DFT results

AuNaS$_{2}$ (space group C2/m) by TM -> cell volume per atom 22.1 Å^3/atom
BiPTl$_{2}$ (space group I$\bar{4}$2d), same cell size and shape as In$_{2}$PBi by r2SCAN -> average DOS within approximately ±0.2 eV of the Fermi level 0.062 states/eV per atom
TaVWRu (space group P4mm) by PET-MAD-S 1.6 (machine-learned potential) (remark: without LO-TO splitting) -> ω$_{max}$(Γ) 282 cm^-1
NaO2Cl (space group C2/c) by MACE-MPA-0 (machine-learned potential) -> formation enthalpy -0.84 eV atom⁻¹ [measured: formation enthalpy -306 kJ/mol (298 K)]